Calculated properties

According to r2SCAN, K2NaH2Cl in P4/mmm has a theoretical direct band gap of 2.95 eV. According to r2SCAN, In1 La2 Pd4 Sn3 in P-4m2 has a maximum ρλ over the transport axes of 23.3 ×10⁻¹⁶ Ω m². According to r2SCAN, Ga6 Rh1 Sr1 in P4/mmm has a lightness in the CIE L*a*b* color space of 81, a CIELAB a* of 3, a CIELAB b* (+ yellow, − blue) of 5 and a chroma (C*ab) of 5. According to r²SCAN+U, Ca3 Mn2 O7 in Cmc2_1 has a shear modulus of elasticity of 86.8 GPa, a Young's modulus E of 222 GPa, a Poisson's coefficient ν of 0.28, a density of 4.28 g/cm^3, a bulk modulus of elasticity of 164 GPa and a universal anisotropic index of 0.27. According to r²SCAN+rVV10, Mn1 Pb4 S5 in I4 has a convex hull distance ΔE_hull of 38 meV per atom, an E_coh per atom of 3.84 eV atom⁻¹, a density of 7.05 g/cm^3 and a heat of formation with spin-orbit effects included of -0.627 eV atom⁻¹. At the r2SCAN level, TaRu3Al2 in P4/mmm shows a reflectance (λ = 450 nm) of 49 %, a reflectance (λ = 550 nm) of 49 %, a reflectance (λ = 633 nm) of 47 % and a reflectance (λ = 650 nm) of 47 %. At the r²SCAN+U level, Am1 La1 Mn2 O6 in Pmc2_1 shows a magnetization of 0.19 T. According to r2SCAN, Al1 Au3 V1 in P-1 has an avg. Bader charge (V) of 1.10 e, an avg. Bader charge (Au) of -1.02 e and an avg. Bader charge (Al) of 1.97 e. According to r2SCAN, As3 Ge2 P1 Zn2 in C2 has an occupied As 4s band center relative to the valence band maximum of -11.04 eV, a per-atom electron population of the occupied As(4p) states of 3.9, an occupied As 4p band center relative to the valence band maximum of -3.07 eV, a per-atom electron population of the occupied P(3p) states of 4.0 and an occupied P 3p band center relative to the valence band maximum of -3.44 eV. At the r2SCAN level, Ag1 Cl3 Li2 in Fdd2 shows an average Bader volume of Li of 3.6 Å3, an average Bader volume of Ag of 24.1 Å3 and an average Bader volume of Cl of 34.1 Å3. According to r2SCAN, Al1 Au1 in P2_1/m has an ε2 at 0.5 eV excluding the intraband (Drude) term of 34, an ε2 at 0.75 eV excluding the intraband (Drude) term of 17, an ε2 at 1 eV excluding the intraband (Drude) term of 16, an ε2 at 1.25 eV excluding the intraband (Drude) term of 19, an ε2 at 1.5 eV excluding the intraband (Drude) term of 24 and an ε2 at 2 eV excluding the intraband (Drude) term of 25. According to r2SCAN, Au1 La8 Sn2 in C2/m has a maximum ρλ over the transport axes of 43.4 ×10⁻¹⁶ Ω m².